First-principles data

When tetragonal Ca₂NiO₃Br in P4/nmm is calculated with optB86b-vdW (remark: doubtful: it includes the strain energy of another functional's geometry), the formation energy is -2.25 eV per atom.